Formula	Method	Remark	Result
La2Ni3/diamond(111) metal-semiconductor junction	r²SCAN with HSE06 band edges	this method failed its lab check	electron injection barrier 4.02 eV; hole injection barrier 1.27 eV
ML MoSe2/PtTe interface	r²SCAN+rVV10 with HSE06 band edges	this method failed a lab check: a barrier's change between two contacts, against spectra	electron injection barrier 1.014 eV; hole injection barrier 0.791 eV
ReSi/Si(110) metal-semiconductor junction, with Ge segregated at the interface	r²SCAN with HSE06 band edges	this method failed its lab check	electron injection barrier 0.56 eV; hole injection barrier 0.56 eV
PdBi2/AlGaN2(10-10) metal-semiconductor junction	r²SCAN with HSE06 band edges	this method failed its lab check	electron injection barrier 1.94 eV; hole injection barrier 2.24 eV
Ag(111) in contact with AlF3(01−12)	r²SCAN+rVV10 with HSE06 band edges	-	electron injection barrier 1.85 eV
Nb3In on AlGaN2(0001)	r²SCAN with HSE06 band edges	this method failed its lab check	electron injection barrier 1.19 eV; hole injection barrier 2.99 eV
Fm-3m TiC(100) on Fd-3m ZnRh2O4(100)	r²SCAN+rVV10 with HSE06 band edges	this method failed a lab check: a barrier's change between two metals on one substrate	electron injection barrier 1.52 eV; hole injection barrier 1.42 eV
monolayer SnSe on Cu(100)	r²SCAN+rVV10 with HSE06 band edges	this method failed a lab check: a barrier's change between two contacts, against spectra	electron injection barrier 0.561 eV; hole injection barrier 0.984 eV